Calculated properties

compound  case  theory  remark  Al 2p core-level shift (CLS) referenced to the ideal bulk crystal [eV]
α-aluminum oxide  (Ga_{Al}–Cl_{O}) defect complex, charge -1, atom: Al with 5 O at 1.80 to 2.01 Å and 1 Cl at 2.16 Å, 2.2 Å from the defect  HSE06 ΔSCF on r²SCAN geometries  such values missed their lab check, which had only other elements  -0.63